## tetragonal WMn$_2$Pt in P4/mmm, uniaxially strained by +0.8% along [110]
PBEsol+SOC results
density of states within about 0.2 eV of the Fermi energy: 0.814 states/eV per atom
largest local spin magnetic moment μ$_{spin}$: 1.170 μ_B
maximum absolute site-resolved orbital moment m$_{orb}$: 0.018 μ_B

## trigonal GeSnS$_3$Te in P3m1
r²SCAN+D3(BJ) results
density of states within about 0.2 eV of the Fermi energy: 0.268 states/eV per atom

## Ca2ZnNi2 in Immm, on the lattice of Ca2MgNi2
vdW-DF-cx results
density of states within about 0.2 eV of the Fermi energy: 0.510 states/eV per atom

## cubic VIr in Pm$\bar{3}$m
DFT (LDA) results
density of states within about 0.2 eV of the Fermi energy: 2.018 states/eV per atom
average Fermi velocity: 2.858 10⁵ m/s
degree of spin polarisation around E$_F$: 13.16 %
largest local spin magnetic moment μ$_{spin}$: 0.689 μ_B

## hexagonal IrRhZn$_4$Si$_2$ in P$\bar{6}$m2
DFT-HSE06 results
density of states within about 0.2 eV of the Fermi energy: 0.151 states/eV per atom

## tetragonal HfTiAu$_2$ in P4mm
mBEEF results
density of states within about 0.2 eV of the Fermi energy: 0.490 states/eV per atom
average Fermi velocity: 4.595 10⁵ m/s

## monoclinic TaPtSe$_3$Te in Cm
HSE06+D3(BJ) results
density of states within about 0.2 eV of the Fermi energy: 0.394 states/eV per atom

## ZrHf2Se4Te2 in P3m1, on the lattice of ZrPt2Se4Te2
TM results
density of states within about 0.2 eV of the Fermi energy: 0.215 states/eV per atom